Within N12, chalcopyrite zinc germanium nitride is found to have a hole eff. mass (directional harmonic avg.) of 0.472 mₑ, an arithmetic mean of the Voigt and Reuss shear moduli of 102.8 GPa, an isotropic Young's modulus in the Voigt–Reuss–Hill (VRH) scheme of 259.3 GPa, a C11 of 265.2 GPa and a C12 of 132.2 GPa.

Within r2SCAN, Al5AsSb4 (space group Imm2) is found to have a hole eff. mass (directional harmonic avg.) of 0.312 mₑ.

LiVSe3 (space group Cm) was studied in optB88-vdW, where its hole eff. mass (directional harmonic avg.) equals 1.240 mₑ, its arithmetic mean of the Voigt and Reuss shear moduli equals 8.36 GPa, its isotropic Young's modulus in the Voigt–Reuss–Hill (VRH) scheme equals 22.52 GPa, its Poisson's ratio (Voigt–Reuss–Hill average) equals 0.348 and its isotropic aggregate V_P equals 3.034 km/s.

Cd2Hg2ZnS5 (space group R3m) was studied in r2SCAN+D4, where its hole eff. mass (directional harmonic avg.) equals 0.254 mₑ.

Within GLLB-SC, In2GaN3 (space group P-3m1) is found to have a hole eff. mass (directional harmonic avg.) of 0.676 mₑ.

NaSnP (space group R3m) was studied in r2SCAN, where its hole eff. mass (directional harmonic avg.) equals 0.499 mₑ.

InGa₂Al₂As₅ (indium gallium aluminum arsenide) (space group I4̄m2, No. 119) was studied in TASK, where its hole eff. mass (directional harmonic avg.) equals 0.230 mₑ.

Within r2SCAN, HfCa₆Se₇S (space group I4mm, No. 107) is found to have a hole eff. mass (directional harmonic avg.) of 0.540 mₑ, a highest zone-center phonon frequency of the computed cell of 270.4 cm^-1 and an alloy formation enthalpy from the Fm3̄m parent compounds Ca₆HfS₈ and Ca₆HfSe₈ of 3.202 meV/atom.

Within r2SCAN, Li₂Na₂Cs₄TeSe₃ (space group Fmm2, No. 42) is found to have a hole eff. mass (directional harmonic avg.) of 1.038 mₑ, a highest zone-center phonon frequency of the computed cell of 282.4 cm^-1 and an alloy formation enthalpy from the P4̄m2 parent compounds Cs₂NaLiTe₂ and Cs₂NaLiSe₂ of 9.488 meV/atom.

HfSi₂GeO₈ (space group Cmm2, No. 35) was studied in r2SCAN, where its hole eff. mass (directional harmonic avg.) equals 1.689 mₑ.

Al₃BP₃Sb (space group Amm2, No. 38) was studied in AK13, where its hole eff. mass (directional harmonic avg.) equals 0.333 mₑ.

Within LDA, CaC₄S₄ (space group I4₁/amd, No. 141) (remark: doubtful) is found to have a hole eff. mass (directional harmonic avg.) of 1.782 mₑ.

Within rev-vdW-DF2, PtSnS₂Se₂ (space group Cm, No. 8) (remark: doubtful: the gap is so narrow that the bands may be inverted) is found to have a hole eff. mass (directional harmonic avg.) of 0.430 mₑ.

Within PBEsol, CaMg2AsP (space group P3m1) (1 + 1 superlattice) is found to have a hole eff. mass (directional harmonic avg.) of 0.291 mₑ, an arithmetic mean of the Voigt and Reuss shear moduli of 40.54 GPa, an isotropic Young's modulus in the Voigt–Reuss–Hill (VRH) scheme of 98.21 GPa, a highest zone-center phonon frequency of the computed cell of 309.2 cm^-1, a Poisson's ratio (Voigt–Reuss–Hill average) of 0.211 and an isotropic aggregate V_P of 6.146 km/s.

Within r2SCAN, Ag₃ScIn₂Te₆ (silver scandium indium telluride) (space group C2, No. 5) is found to have a hole eff. mass (directional harmonic avg.) of 0.452 mₑ.

Within r2SCAN, CaPdBi₂O₆ (calcium palladium bismuth oxide) (space group R3, No. 146) (remark: doubtful: two programs disagree under PBEsol) is found to have a hole eff. mass (directional harmonic avg.) of 1.767 mₑ.

Within HSE06, AuGaTe₂ (gold gallium telluride) (space group P1, No. 1) (remark: doubtful: it relaxed to a cell whose proportions differ from the given one's by over 8%) is found to have a hole eff. mass (directional harmonic avg.) of 0.712 mₑ.

Within PBEsol, Mg₂MnHgTe₄ (magnesium manganese mercury telluride) (space group P3m1, No. 156) (remark: not the ground state; doubtful: the gap is so narrow that the bands may be inverted) is found to have a hole eff. mass (directional harmonic avg.) of 0.248 mₑ.

Ti₃Pt₃PbSi₂ (titanium platinum lead silicide) (space group Imm2, No. 44) was studied in PBEsol, where its hole eff. mass (directional harmonic avg.) equals 0.742 mₑ, its arithmetic mean of the Voigt and Reuss shear moduli equals 64.91 GPa, its isotropic Young's modulus in the Voigt–Reuss–Hill (VRH) scheme equals 171.7 GPa, its Poisson's ratio (Voigt–Reuss–Hill average) equals 0.322 and its isotropic aggregate V_P equals 4.910 km/s.

Within r2SCAN, Sn3Pb2SeTe4 (space group C2/m) is found to have a hole eff. mass (directional harmonic avg.) of 0.064 mₑ, a highest zone-center phonon frequency of the computed cell of 118.2 cm^-1 and an alloy formation enthalpy from the C2/m parent compounds Pb₅SeTe₄ and Sn₅SeTe₄ of 4.186 meV/atom.

Within GLLB-SC, Sr2Ge (space group Fm-3m) is found to have a hole eff. mass (directional harmonic avg.) of 0.694 mₑ.

Within LDA, Na₄Br₃I (space group Pm3̄m, No. 221) is found to have a hole eff. mass (directional harmonic avg.) of 0.791 mₑ.

Within SCAN+rVV10, In₃P₂As (space group P4̄m2, No. 115) is found to have a hole eff. mass (directional harmonic avg.) of 0.109 mₑ.

Within r2SCAN, ZrV₂O₄ (zirconium vanadium oxide) (space group Imma, No. 74) is found to have a hole eff. mass (directional harmonic avg.) of 1.254 mₑ and a largest single-site spin moment (m_max) of 2.128 μ_B.

As₂Te₅ (space group Fdd2, No. 43) was studied in SCAN+rVV10, where its hole eff. mass (directional harmonic avg.) equals 0.439 mₑ.

AlSnO₃ (aluminum tin oxide) (space group P3̄1m, No. 162) was studied in PBEsol, where its hole eff. mass (directional harmonic avg.) equals 0.481 mₑ, its arithmetic mean of the Voigt and Reuss shear moduli equals 46.20 GPa, its isotropic Young's modulus in the Voigt–Reuss–Hill (VRH) scheme equals 121.4 GPa, its C11 equals 235.7 GPa and its C12 equals 78.17 GPa.

KAuSe (potassium gold selenide) (space group Cmcm, No. 63) was studied in MS2, where its hole eff. mass (directional harmonic avg.) equals 0.842 mₑ.

Au₂CdI₄ (gold cadmium iodide) (space group I4̄2m, No. 121) was studied in r2SCAN+rVV10, where its hole eff. mass (directional harmonic avg.) equals 0.403 mₑ.

Within r2SCAN, Si3Ge2Sn (space group I-4m2) is found to have a hole eff. mass (directional harmonic avg.) of 0.141 mₑ.

strontium arsenide (Sr₃As₂) (space group P3̄m1, No. 164) was studied in PBEsol, where its hole eff. mass (directional harmonic avg.) equals 0.254 mₑ, its arithmetic mean of the Voigt and Reuss shear moduli equals 17.54 GPa, its isotropic Young's modulus in the Voigt–Reuss–Hill (VRH) scheme equals 45.30 GPa, its C11 equals 67.87 GPa, its C12 equals 31.02 GPa and its C13 equals 29.45 GPa.

Within mBJ, Na₈Se₃O (space group Pm3̄m, No. 221) (remark: doubtful) is found to have a hole eff. mass (directional harmonic avg.) of 6.088 mₑ.

Within r2SCAN, RbYTe₂ (rubidium yttrium telluride) (space group R3̄m, No. 166) is found to have a hole eff. mass (directional harmonic avg.) of 0.377 mₑ.